Computed values

Calculations on HfCuRhIn (F-43m) with PBEsol yield a resistivity at 300 K of 40.8 μΩ cm.